Eu<sub>3</sub>CdO<sub>4</sub> (space group #221); HSE06; total magnetic moment per atom 2.60 Bohr magnetons per atom
FeAs (iron monoarsenide) (space group #194); SCAN (remark: not the ground state); total magnetic moment per atom 0.92 Bohr magnetons per atom